DFT results

Crystal  Space group  System  Functional  Result
antifluorite Na2Te(111) surface  -  -  r2SCAN meta-GGA  valence band maximum below the vacuum level 4.30 eV
GaCsS2-mC16  -  -  r2SCAN meta-GGA  electronic contribution to the dielectric constant from r2SCAN 3.45
chalcopyrite GaAgTe2  -  -  Meep, on r2SCAN with the gap of HSE06  wire grid polariser extinction ratio (ER) at 365 nm 16.2 dB; transmittance of the wire-grid polarizer at 365 nm 73 %
Zn3Ti3N  Fd-3m, #227  -  r2SCAN meta-GGA  K0 151 GPa
LiCrMo2O8  P-1  -  r2SCAN+U  K0 62 GPa
CsLa2AgS4  Cmcm  (110) surface  r2SCAN+rVV10  E_surf 0.65 J/m2
Ti2C  R-3m  (10-17) surface  r2SCAN meta-GGA  E_surf 2.16 J/m2
Ir4HfMg3(110) surface  Im-3m, #229  -  r2SCAN meta-GGA  E_surf 2.12 J/m2